According to GGA-PBEsol, Li3RuLa2 in R-3m has a mean atomic volume of 20 Å^3/atom.
At the PBEsol+D3 level, BiBa4Te2Br in I4/mmm shows a single-crystal elastic constant C33 of 74.45 GPa, a single-crystal elastic constant C44 of 8.65 GPa, a Voigt-Reuss-Hill Poisson ratio ν_VRH of 0.274, an isotropic aggregate VP of 3.096 km s⁻¹, a transverse wave speed cT in a polycrystalline solid of 1.727 km s⁻¹ and a Debye temperature from elastic constants of 166.5 K.
At the r²SCAN level, SrCuO2 in Cmmm shows a mean atomic volume of 13 Å^3/atom.
At the WC level, SnSi2Ge3 in I-4m2 (under uniaxial strain of +2% in the [001] direction) shows a mean atomic volume of 24 Å^3/atom.
At the HSE level, Al3InN2As2 in P3m1 (at 10 GPa) shows a N(E) within ~0.2 eV of EF of 0.040 states/eV per atom.
At the optB88-vdW level, InZnLuY in I-4m2 shows a N(E) within ~0.4 eV of EF of 0.665 states/eV per atom.
According to r²SCAN+rVV10, BeHgMgS3 in Imm2 has a theoretical band gap of 2.0 eV.
According to r²SCAN+D3(BJ), Zr3S2Se4 in R3 (under uniaxial strain of +2% in the [0001] direction) (remark: without LO-TO splitting) has an ω_max(Γ) of 307 cm-1.
According to AM05, ZnZr2La in P4/mmm has a formation energy per atom of 0.0 eV/atom.
At the GGA-PBEsol level, Ag8Pd in I4/mmm shows a formation energy per atom of 0.0 eV/atom.
At the GGA-PBEsol level, Sn2PbCdS3Se in Pm (keeping the PbGeSn2S3Se lattice) shows a nearest-neighbor distance averaged over all atoms of 2.767 angstrom and an average distance from the Cd site to its 3 nearest neighbors of 2.686 angstrom.
According to LDA, Zn2Li2RbCsS4 in C2 has a mean atomic volume of 21 Å^3/atom.